Computed values

Calculations on the (010) surface of Ru2Si [Pnma] with DFT (LDA) yield a work function φ of 5.1 eV.